DFT results

Calculations on orthorhombic intermetallic MoNi$_{5}$ (space group Cmmm, orthorhombic) with DFT (r2SCAN) yield a unit-cell edge length a of 3.566 Å, a unit-cell parameter b of 10.54 Å, a c of 3.577 Å, a mass density of 9.621 g/cm3 and an average nearest-neighbor distance of 2.483 Å.

Calculations on tetragonal SnHgCuNaSe$_{4}$ (space group I$\bar{4}$, tetragonal) with DFT (r2SCAN) yield a unit-cell edge length a of 5.870 Å, a c of 12.73 Å, a mass density of 5.466 g/cm3 and an average nearest-neighbor distance of 2.527 Å.

With rVV10, we obtain for LuHBr2 (space group P63/mmc) a unit-cell edge length a of 3.759 Å, a c of 13.96 Å, a mass density of 6.528 g/cm3 and an average nearest-neighbor distance of 2.535 Å.

With DFT (r2SCAN), we obtain for β-Ga2O3 (space group C2/m) (-2.4% uniaxial strain along [100]) a unit-cell edge length a of 11.99 Å, a unit-cell parameter b of 3.069 Å, a c of 5.873 Å, a mass density of 5.935 g/cm3, an average nearest-neighbor distance of 1.862 Å and a shortest Ga–neighbor distance in the first coordination shell of 1.840 Å. Experimentally, Ga2O3 (C2/m) has a = 4.982, c = 13.433 Å (298 K, on the paper's own axes). Experimentally, unstrained Ga2O3 (β, C2/m) has a density of 5.88 g/cm³ (X-ray density).

With DFT (r2SCAN), we obtain for orthorhombic intermetallic Rh$_{3}$Sn (space group Fmmm, orthorhombic) a unit-cell edge length a of 5.645 Å, a unit-cell parameter b of 5.648 Å, a c of 7.580 Å, a mass density of 11.75 g/cm3, an average nearest-neighbor distance of 2.752 Å and a mean interatomic distance between tin and its 12 nearest neighbouring atoms of 2.776 Å.

Calculations on rhombohedral KBrF$_{6}$ (space group R$\bar{3}$m, rhombohedral) with hybrid DFT (HSE06) yield a unit-cell edge length a of 7.690 Å, a c of 7.497 Å, a mass density of 3.022 g/cm3 and an average nearest-neighbor distance of 1.998 Å.

With hybrid DFT (HSE06), we obtain for monoclinic Na$_{2}$TlInBr$_{4}$ (sodium thallium indium bromide) (space group P2/m, monoclinic) (ε_[100] = +3%, uniaxial) a unit-cell edge length a of 7.921 Å, a unit-cell parameter b of 4.406 Å, a c of 7.914 Å, a mass density of 4.353 g/cm3, an average nearest-neighbor distance of 3.116 Å and a shortest Br–neighbor distance in the first coordination shell of 3.037 Å.

Calculations on hexagonal AlYCO (space group P6$_{3}$mc, hexagonal) with DFT (r2SCAN) yield a unit-cell edge length a of 3.440 Å, a c of 10.45 Å, a mass density of 4.465 g/cm3 and an average nearest-neighbor distance of 1.998 Å.